DFT results

Calculations on the Ta-Mo compound Ta2Mo [#12] with r²SCAN yield a lattice constant a of 9.842 Å, a lattice constant b of 4.530 Å and a lattice constant c of 5.612 Å.
With r2SCANh, we obtain for a neutral In vacancy (VIn) in indium aluminum phosphide (InAl3P4) [#8] (cell size N_atoms = 48) a largest spin moment on one atom of 0.311 μB.
Calculations on Zn replacing Ga (ZnGa) (6-fold site) in a sheet of gallium sulfide (Ga2S3) (site fraction 1/16) with r²SCAN (remark: doubtful) yield a net spin moment of the cell of 0.334 μB and a largest spin moment on one atom of 0.062 μB.
Calculations on the (010) surface plane of Sr-Pt-Cu-Al compound SrPtCuAl5 [#44] (film 18.2 angstroms in thickness) with rev-vdW-DF2 yield a density of states within about 0.2 eV of the Fermi level of 0.310 states/eV per atom.
With mTASK, we obtain for an isolated sheet of HfSSe [#12] (2 ML) a mean electron mass of 0.41 electron masses.
With PBEsol, we obtain for Cl replacing O (ClO) (site 2 of 3) in alpha-BaZrP2O8 [#12] (site fraction 1/32) a substitution energy of 4.27 eV.
With HSE06, we obtain for Nb replacing Ta (NbTa) (site 5 of 5) in tantalum tungsten titanium carbide (Ta5WTiC7) [#160] (with 20% niobium) a density of states within about 0.4 eV of the Fermi level of 0.278 states/eV per atom.
Calculations on TaWGeSi3 [#99] with optB88-vdW yield a density of states within about 0.4 eV of the Fermi level of 0.242 states/eV per atom.
Calculations on a sheet of ScSbS3 [P21/m] (1 layer) with PET-OMat-S+D3(BJ) (machine-learned potential) yield a cleavage energy of 0.32 J/m².
Calculations on Pb replacing Al (PbAl) in zirconium copper aluminum silicide (Zr3CuAl3Si2) [#157] (site fraction 1/9) with LDA (remark: doubtful: it includes the strain energy of another functional's geometry) yield a substitution energy of 2.20 eV.
With N12-SX, we obtain for the CdZn3S3Se (010) surface [#8] (film 7.8 angstroms in thickness) a computed smallest direct gap of 3.431 eV.
With PBEsol, we obtain for the (001) surface plane of strontium cadmium oxide (Sr2CdO3) [#71] (film 10.4 angstroms in thickness) an ionization potential of 2.82 eV.
Calculations on InSbTe2S [#8] with rVV10 yield a highest zone-centre vibration of the computed cell of 235.7 cm⁻¹.
With r2SCAN+SOC, we obtain for the (110) surface plane of Th-Au-In compound ThAu2In [#225] (film 5.0 angstroms in thickness) a work function of 3.84 eV.
Calculations on iron nickel gallium nitride (Fe6NiGaN2) [#225] with r2SCAN+rVV10 yield a density of states within about 0.4 eV of the Fermi level of 0.774 states/eV per atom, a spin polarisation near the Fermi level of -72.77 % and a largest spin moment on one atom of 2.433 μB.
Calculations on the (001) surface plane of Mg-Pd-Sn compound Mg2PdSn2 [#141] (film 9.8 angstroms in thickness) with N12 yield a work function of 3.65 eV.
Calculations on a neutral Al vacancy (12-fold site) in UFe4Al8 [C2/m] (26-atom cell) with PBEsol+SOC (remark: doubtful) yield a density of states within about 0.4 eV of the Fermi level of 0.948 states/eV per atom, a net spin moment of the cell of 7.758 μB, a largest spin moment on one atom of 1.489 μB and a largest orbital moment on one atom, in size of 1.627 μB.
When undoped In2Ge2O7 (C2/m) is measured, the band gap is 4.43 eV. Calculations on Pt replacing In (PtIn) in monoclinic In2Ge2O7 (site fraction 1/6) with PBEsol (remark: doubtful) yield a computed widest gap near the Fermi level of 0.860 eV.
With PBEsol, we obtain for the (10-10) surface plane of Y-Ir-Ga compound Y2Ir3Ga [#194] (film 9.5 angstroms in thickness) a surface energy of 2.11 J/m².
Calculations on the (11-20) surface plane of Sr-Mg-Pd compound SrMgPd2 [#166] (film 4.5 angstroms in thickness) with r²SCAN yield a density of states within about 0.2 eV of the Fermi level of 0.506 states/eV per atom.
Calculations on a neutral W antisite on the Mo site (WMo) (site 1 of 2) in a sheet of tungsten molybdenum sulfide (W3Mo2S10) (cell size N_atoms = 30) with HSE12s yield an ionization potential of 6.18 eV.
With HSE06+D3(BJ), we obtain for an isolated sheet of indium telluride (In2Te3) [#1] (layer count 1) an electron affinity of 4.11 eV.
With MACE-MPA-0+D3(BJ) (machine-learned potential), we obtain for the (100) surface plane of indium aluminum arsenide (In4AlAs5) [#82] (film 19.0 angstroms in thickness) a surface energy of 0.90 J/m².
Calculations on a neutral In interstitial (In_i) in Ag-Zn-In compound Ag5ZnIn [#123] (cell size N_atoms = 28) with r²SCAN yield a density of states within about 0.4 eV of the Fermi level of 0.282 states/eV per atom.